Simulation summary

formula	symmetry	system	theory	remark	result	experiment
CoAl	-	(110) film, about 10 Å thick, with Pt for the outermost Al	DFT-PBEsol	-	average nearest-neighbor distance ⟨dNN⟩ 2.447 Å; distance between the outermost atomic planes 8.157 Å; substituent–host NN distance in the slab 2.451 Å	-
monoclinic HfO2	P21/c	-	HSE06@PBE	-	calculated bandgap 5.9 eV	band gap = 6.0 eV (monoclinic, approximate)
MnP	-	film with its surfaces parallel to the (001) planes, approximately 9 Å thick	LDA (VWN)	doubtful	calculated bandgap 0.0 eV	-
W3MoS4O4	Cm	-	PBE+D3(BJ)	-	conduction-band effective mass 0.65 mₑ	-
ScGa3O6	R3	-	DFT-PBEsol	-	conduction-band effective mass 0.32 mₑ	-
La4N2Se3	Pnnm	(100) surface plane, film thickness 14.4 Å	DFT-PBE	-	calculated Eg^dir 0.549 eV	-
AuGaO3	Cc	(010) surface, 18.8 Å film	HSE06@PBE	-	calculated Eg^dir 2.730 eV	-
ordered Ba0.75Sr0.25FCl	I4mm	-	SevenNet-l3i5+D3(BJ) (machine-learned potential)	-	formation energy -3.4 eV per atom	-
Ag2CO3	P21/m	(001) surface plane, film thickness 4.9 Å	DFT (r2SCAN)	-	conduction band minimum below the vacuum level 4.1 eV	-
SrAu2As2	P4/nmm	(100) surface plane, film thickness 4.5 Å	DFT-PBE	-	workfunction 3.9 eV	-
HfZrC2	R-3m	(10-10) surface, 3.8 Å film	MACE-MPA-0 (machine-learned potential)	-	surface energy 2.9 J/m^2	-
In2GaP2Sb	P3m1	neutral v_{P} (next to 1 Ga and 3 In), 24-atom supercell, referenced to the pure elements	PBE+D3(BJ)	doubtful: it includes the strain energy of another functional's geometry	energy of formation 1.8 eV	-
NiAs-type NiSb	-	(10-10) surface plane, film thickness 10.3 Å	DFT-PBE	-	workfunction 4.5 eV	-
Au	-	film with its surfaces parallel to the (111) planes, thickness of about 13 Å, with substitution of the outermost Au by W	DFT (r2SCAN)	doubtful	DOS within ~0.2 eV of EF 0.594 states/eV per atom	-
ZrHf3O8	P-4m2	Nb substituting for Hf (site 1 of 2), 1 in 6	DFT-PBE	doubtful: the moment doesn't fit the electron count, so bands are partly filled on this k-mesh	M_tot per cell 0.875 μB; maximum local spin moment 0.635 μB	-
Re3MoS3Se2Te3	Cm	-	SevenNet-l3i5 (machine-learned potential)	doubtful: it includes the strain energy of another functional's geometry	mixing energy relative to Mo4S3Se2Te3 and Re4S3Se2Te3 in the Cm structure -18.83 meV atom⁻¹	-